Computed values

GGA-PBEsol run on LiAg2Al [Fm-3m, cubic], at the r2SCAN equilibrium geometry finished: ballistic conductance per area (across the (001) plane) = 0.856 ×10¹⁵ S/m², ballistic conductance per area (across the (110) plane) = 0.843 ×10¹⁵ S/m², ballistic conductance per area (across the (111) plane) = 0.870 ×10¹⁵ S/m²
HSE run on CsHg2 [Imma, orthorhombic], r²SCAN geometry, a < b < c setting finished: ballistic conductance per area (across the (111) plane) = 0.266 ×10¹⁵ S/m²
HSE run on buckhornite (Pb2BiAuTe2S3), r2SCAN-relaxed structure, a < c < b (remark: without dispersion, so weakly bound layers or chains may lie too far apart) finished: ballistic conductance per area (across the (111) plane) = 0.0993 ×10¹⁵ S/m²
HSE run on K2Au3 [Immm, orthorhombic], r²SCAN geometry, a < b < c setting finished: ballistic conductance per area (across the (001) plane) = 0.134 ×10¹⁵ S/m², ballistic conductance per area (across the (100) plane) = 0.290 ×10¹⁵ S/m², ballistic conductance per area (across the (010) plane) = 0.304 ×10¹⁵ S/m², ballistic conductance per area (across the (110) plane) = 0.339 ×10¹⁵ S/m², ballistic conductance per area (across the (101) plane) = 0.280 ×10¹⁵ S/m², ballistic conductance per area (across the (011) plane) = 0.284 ×10¹⁵ S/m²
GGA-PBEsol run on La5Pb3As [P63/mcm], r2SCAN structure (remark: its Fermi surface is small, so slight doping could change this greatly) finished: ballistic conductance per area (across the (0001) plane) = 0.0521 ×10¹⁵ S/m², ballistic conductance per area (across the (10-10) plane) = 0.0345 ×10¹⁵ S/m², ballistic conductance per area (across the (11-20) plane) = 0.0347 ×10¹⁵ S/m², ballistic conductance per area (across the (10-11) plane) = 0.0473 ×10¹⁵ S/m²
LAK run on ZrNiBi [F-43m], r2SCAN structure finished: ballistic conductance per area (across the (001) plane) = 0.542 ×10¹⁵ S/m², ballistic conductance per area (across the (110) plane) = 0.585 ×10¹⁵ S/m², ballistic conductance per area (across the (111) plane) = 0.613 ×10¹⁵ S/m²
r²SCAN run on SrPtSi [P213], r2SCAN structure finished: ballistic conductance per area (across the (001) plane) = 0.174 ×10¹⁵ S/m², ballistic conductance per area (across the (110) plane) = 0.187 ×10¹⁵ S/m², ballistic conductance per area (across the (111) plane) = 0.194 ×10¹⁵ S/m²
r²SCAN run on L12 YPt3 [Pm-3m], r2SCAN structure finished: ballistic conductance per area (across the (001) plane) = 0.663 ×10¹⁵ S/m², ballistic conductance per area (across the (110) plane) = 0.685 ×10¹⁵ S/m², ballistic conductance per area (across the (111) plane) = 0.716 ×10¹⁵ S/m²
HSE run on cubic NbC (remark: not checked against measurements) finished: ballistic conductance per area (across the (001) plane) = 0.915 ×10¹⁵ S/m², ballistic conductance per area (across the (110) plane) = 1.05 ×10¹⁵ S/m², ballistic conductance per area (across the (111) plane) = 1.10 ×10¹⁵ S/m², ballistic conductance per area (mean over all planes) = 1.04 ×10¹⁵ S/m²
GGA-PBEsol run on EuGe2-type CaSi2 [P-3m1], r2SCAN structure finished: ballistic conductance per area (across the (0001) plane) = 0.173 ×10¹⁵ S/m², ballistic conductance per area (across the (10-10) plane) = 0.251 ×10¹⁵ S/m², ballistic conductance per area (across the (11-20) plane) = 0.250 ×10¹⁵ S/m², ballistic conductance per area (across the (10-11) plane) = 0.238 ×10¹⁵ S/m²
r²SCAN run on Rh3Te2 [Cmcm], r2SCAN structure, axes a < c < b finished: ballistic conductance per area (across the (001) plane) = 0.374 ×10¹⁵ S/m², ballistic conductance per area (across the (100) plane) = 0.632 ×10¹⁵ S/m², ballistic conductance per area (across the (010) plane) = 0.373 ×10¹⁵ S/m², ballistic conductance per area (across the (110) plane) = 0.612 ×10¹⁵ S/m², ballistic conductance per area (across the (101) plane) = 0.583 ×10¹⁵ S/m², ballistic conductance per area (across the (011) plane) = 0.369 ×10¹⁵ S/m²
HSE run on half-Heusler MgNiBi, at the r2SCAN equilibrium geometry finished: ballistic conductance per area (across the (001) plane) = 0.666 ×10¹⁵ S/m², ballistic conductance per area (across the (110) plane) = 0.655 ×10¹⁵ S/m², ballistic conductance per area (across the (111) plane) = 0.683 ×10¹⁵ S/m²
r²SCAN run on BaAl2Si2 [I4/mmm], r2SCAN structure finished: ballistic conductance per area (across the (001) plane) = 0.169 ×10¹⁵ S/m², ballistic conductance per area (across the (100) plane) = 0.193 ×10¹⁵ S/m², ballistic conductance per area (across the (110) plane) = 0.198 ×10¹⁵ S/m², ballistic conductance per area (across the (101) plane) = 0.193 ×10¹⁵ S/m², ballistic conductance per area (across the (111) plane) = 0.199 ×10¹⁵ S/m²
HSE run on MgRh6As4 [P-6m2, hexagonal], at the r2SCAN equilibrium geometry finished: ballistic conductance per area (across the (0001) plane) = 0.315 ×10¹⁵ S/m², ballistic conductance per area (across the (10-10) plane) = 0.297 ×10¹⁵ S/m², ballistic conductance per area (across the (11-20) plane) = 0.302 ×10¹⁵ S/m², ballistic conductance per area (across the (10-11) plane) = 0.316 ×10¹⁵ S/m²
r2SCAN+SOC run on LuPdGa [Pnma, orthorhombic], relaxed using the r2SCAN functional, b the shortest axis and c the longest finished: ballistic conductance per area (across the (111) plane) = 0.564 ×10¹⁵ S/m²
r2SCAN+SOC run on Nb3In [Pm-3n, cubic], at the r2SCAN equilibrium geometry (remark: the lattice has imaginary phonons at 295 K in one or more functionals) finished: ballistic conductance per area (across the (001) plane) = 0.817 ×10¹⁵ S/m², ballistic conductance per area (across the (110) plane) = 0.858 ×10¹⁵ S/m², ballistic conductance per area (across the (111) plane) = 0.874 ×10¹⁵ S/m²
r2SCAN+SOC run on Rb5Cd2Tl11 [Amm2], r2SCAN structure, axes a < c < b finished: ballistic conductance per area (across the (111) plane) = 0.101 ×10¹⁵ S/m²
r2SCAN+SOC run on CrB-type ZrNi, r2SCAN-relaxed structure, a < c < b (remark: the lattice has imaginary phonons at 295 K in one or more functionals) finished: ballistic conductance per area (across the (001) plane) = 0.397 ×10¹⁵ S/m², ballistic conductance per area (across the (100) plane) = 0.541 ×10¹⁵ S/m², ballistic conductance per area (across the (010) plane) = 0.446 ×10¹⁵ S/m², ballistic conductance per area (across the (110) plane) = 0.537 ×10¹⁵ S/m², ballistic conductance per area (across the (101) plane) = 0.516 ×10¹⁵ S/m², ballistic conductance per area (across the (011) plane) = 0.401 ×10¹⁵ S/m²
HSE run on Lu6Ni2Ga [Immm, orthorhombic], r²SCAN geometry, a < b < c setting finished: ballistic conductance per area (across the (111) plane) = 0.217 ×10¹⁵ S/m²
r2SCAN+SOC run on D024 TiPt3, at the r2SCAN equilibrium geometry finished: ballistic conductance per area (across the (0001) plane) = 0.118 ×10¹⁵ S/m², ballistic conductance per area (across the (10-10) plane) = 0.0701 ×10¹⁵ S/m², ballistic conductance per area (across the (11-20) plane) = 0.0711 ×10¹⁵ S/m², ballistic conductance per area (across the (10-11) plane) = 0.0860 ×10¹⁵ S/m²
r2SCAN+SOC run on CaPtCd [Pnma], r2SCAN structure, axes b < a < c finished: ballistic conductance per area (across the (111) plane) = 0.406 ×10¹⁵ S/m²
r2SCAN+SOC run on Li2PdSb [F-43m, cubic], at the r2SCAN equilibrium geometry finished: ballistic conductance per area (across the (001) plane) = 0.609 ×10¹⁵ S/m², ballistic conductance per area (across the (110) plane) = 0.619 ×10¹⁵ S/m², ballistic conductance per area (across the (111) plane) = 0.649 ×10¹⁵ S/m²
r²SCAN run on nickeline (NiAs) [P63/mmc], r2SCAN structure (remark: the lattice has imaginary phonons at 295 K in one or more functionals) finished: ballistic conductance per area (across the (0001) plane) = 0.994 ×10¹⁵ S/m², ballistic conductance per area (across the (10-10) plane) = 0.856 ×10¹⁵ S/m², ballistic conductance per area (across the (11-20) plane) = 0.882 ×10¹⁵ S/m², ballistic conductance per area (across the (10-11) plane) = 0.876 ×10¹⁵ S/m²
HSE run on ScNi2Si2 [I4/mmm, tetragonal], at the r2SCAN equilibrium geometry finished: ballistic conductance per area (across the (001) plane) = 1.01 ×10¹⁵ S/m², ballistic conductance per area (across the (100) plane) = 0.711 ×10¹⁵ S/m², ballistic conductance per area (across the (110) plane) = 0.674 ×10¹⁵ S/m², ballistic conductance per area (across the (101) plane) = 0.769 ×10¹⁵ S/m², ballistic conductance per area (across the (111) plane) = 0.705 ×10¹⁵ S/m²